First-principles data

compound & symmetry & theory & result \\
\hline
IrGd₃ & No. 62 & r²SCAN & unscreened plasma frequency 1.75 eV; √⟨v_F²⟩ 2.17 ×10⁵ m/s; ρ·λ 37.5 ×10⁻¹⁶ Ω m²; minimum plasma energy ħω_p 1.69 eV; ω_p,max 1.86 eV; ρλ along the most favorable axis 32.4 ×10⁻¹⁶ Ω m² \\
AgTi2S4 & C2/m & r²SCAN & Ag 4d projected DOS at the Fermi level (states/eV per Ag atom) 0.073; Ti 3d projected DOS at the Fermi level (states/eV per Ti atom) 1.50; S 3p projected DOS at the Fermi level (states/eV per S atom) 0.13 \\